Computed values

chlorine substituting for oxygen in amorphous In2O3, site average by DFT-r2SCAN (remark: a learned potential made the glass; not checked against measurements; the sites that gave a value needn't be typical; some of the neutral vacancies are shallow in r2SCAN, and may ionise in a larger cell) → Fermi level, counted upwards from the conduction band minimum, at which the ion takes two electrons and parts into a neutral O vacancy and a distant ion (charge +1) 0.73 eV
h-BN [No. 194], pair made of a boron antisite on the nitrogen site and an oxygen-for-nitrogen substitution, using measured cell parameters, net charge -1 by DFT-r2SCAN (remark: such values missed their lab check) → initial-state N 1s BE shift vs. the perfect crystal (avg. of 2 atoms, 2.2 Å from defect center) -0.75 eV, initial-state N 1s BE shift vs. pristine bulk (one atom, 2.9 Å from defect center) -1.63 eV, initial-state N 1s BE shift vs. the perfect crystal (avg. of 2 atoms, 3.3 Å from defect center) -0.11 eV, initial-state ΔE_B(N 1s), defective minus perfect crystal, for a single atom 3.4 Å from the defect centre (lower signed value of 2 site types there) -1.65 eV, mean N 1s BE shift vs. defect-free bulk in the initial-state approximation (2 atoms 3.4 Å from the defect centre, higher-valued of 2 groups at this distance) -1.19 eV, initial-state ΔE_B(N 1s), defective minus perfect crystal, for a single atom 3.8 Å from the defect centre (lower signed value of 2 site types there) -1.24 eV
gaseous Pr(phen)(S2CNEt2)3, from the P21/c crystal, 4 f.u. per primitive cell by rev-vdW-DF2 → net dipole moment 6.36 D, average Pr-S bond distance 2.912 angstrom, average Pr-N bond distance 2.665 angstrom
amorphous Ga-Zn oxide (Ga:Zn = 1:2), Zn atom (neighbours O at 1.94, 1.97, 1.99 and 2.02 Å; nearest metal Zn at 2.72 Å; 4.17 Å from the defect) at an O vacancy with one H 2.1 Å away (charge 0; as H on metal; the missing O was bonded to 1 Ga and 3 Zn; the metals nearest to the vacant site are Ga at 1.7 Å, Zn at 2.1 Å, Zn at 2.4 Å, Zn at 2.4 Å and Zn at 3.3 Å) by LAK on r2SCAN geometries (remark: not checked against measurements; a learned potential made the glass; it may ionize in a larger cell; the isotropic part lacks core polarization; this form is never the stable one in HSE06) → Fermi contact term a_iso for ⁶⁷Zn 26.3 MHz, ⁶⁷Zn hyperfine tensor eigenvalue closest to zero 25.2 MHz, ⁶⁷Zn hyperfine principal value (intermediate in magnitude) 25.6 MHz, ⁶⁷Zn hyperfine tensor eigenvalue of greatest magnitude 28.1 MHz
GaInO4Zn [No. 10], pair made of a tin-for-indium substitution and a zinc antisite on the gallium site, with an ordered cation distribution, In sublattice site surrounded by 6 O at 2.19 Å on average, net spin moment 1 μB when the charge is +1 and 0 μB when it is 0 by DD-r2SCAN (remark: such values missed their lab check) → emission FWHM at 0 K for electron capture in charge state +1 0.52 eV
aqueous conversion of [Fe(C2H8N2)2(H2O)2]²⁺ (octahedral, quintet, ligand bound by 4 amine N) to [Fe(C2H8N2)2(H2O)2]²⁺ (octahedral, singlet, ligand bound by 4 amine N), ligand, in any protonation state: ethylenediamine by LC-ωPBE-D3(BJ)/SMD//B3LYP-D4 with no outer waters (remark: not checked against measurements) → change in standard Gibbs free energy at 25 °C 67.7 kJ mol⁻¹
Ca-substituted wurtzite ZnO (8.33% cation-site substitution), (0001) film, biaxial strain ε = +1%, one Zn44Ca4O48 quasirandom cell, lowest-lying unconstrained +P to −P path found, 48 f.u. by r2SCAN+rVV10 (remark: not checked against measurements) → polarization switching barrier 54.5 meV per formula unit
Si–H- and NH-bearing β-Si3N4(0001) (6.0 and 6.0 per nm² respectively), one impact of a neutral 25 eV Ar atom, 0° incidence, line of flight 0.10 Å from H located 0.6 Å above the top and 0.53 Å from N located 0.2 Å under the top, surface temperature 0 K by RPBE molecular dynamics (remark: not checked against measurements; one trajectory, not a mean) → exit energy of the reflected Ar 4.54 eV, E_f/E_i of the scattered Ar 18.2 %
4H-CSi [No. 186], pair made of a phosphorus-for-carbon substitution and a vanadium-for-silicon substitution, global-minimum configuration found for each charge state by DFT-HSE06 (remark: not checked against measurements) → lowest principal value of the elastic dipole tensor for q = +2, E_F = E_VBM (positive = expansive) -0.4 eV, middle eigenvalue of the elastic dipole tensor, charge state +2, E_F at the valence band maximum (positive for lattice expansion) 25.0 eV, P_1 in the +2 charge state for E_F = E_v (elastic dipole principal values ordered P_1 ≥ P_2 ≥ P_3, positive for dilatation of the crystal) 25.0 eV
GeTe [No. 160], polar rhombohedral structure, in uniaxial strain normal to (11-20), lateral lattice held by DFT-r2SCAN → P-wave modulus M at small strain 92 GPa
hydroxylated h-La2O3(0001) with 10.0 OH nm⁻², surface O atom (bonded to O and 3 La; 2.7 Å below the adsorbate-free surface's top heavy atom) beside reacted XeF2 (split into Xe (with no bond to the surface) and 2 × F (on La)), at a coverage of 0.83/nm² by r2SCAN ΔSCF on r2SCAN+rVV10 geometries (remark: its lab check passed, but had no case like this; one of several forms of this termination; the surface is metastable, as it has a lower form; the substrate's O line converged slowly; other products may be lower) → initial-state O 1s chemical shift referenced to the substrate signal 2.46 eV
amorphous Ga-Zn oxide (Ga:Zn = 2:1), O atom (bonded to 3 Ga; 3.09 Å from the defect) at an O vacancy holding one H (charge -1; as H on metal; the missing O was bonded to 3 Ga; nearest metals Ga at 1.5 Å, Ga at 2.0 Å, Zn at 2.7 Å, Ga at 2.8 Å and Zn at 3.4 Å) by HSE06 on r2SCAN geometries (remark: such values missed their lab check; a learned potential made the glass; metals trap two of the electrons) → NQCC C_Q for ¹⁷O 5.46 MHz